First-principles data

| Formula | Space group | Theory | Result |
|---|---|---|---|
| Cd2 Mn3 O8 | C2/m, #12 | r²SCAN | max. atomic moment 2.54 μ_B; saturation magnetic polarisation Js 0.00 T; lowest energy among non-FM spin configurations, referenced to FM -2 meV per magnetic atom |
| Fe5 Ti1 | Cmmm, #65 | r²SCAN | max. atomic moment 2.63 μ_B; saturation magnetic polarisation Js 1.67 T; magnitude of the spin polarisation P at the Fermi energy 46 % |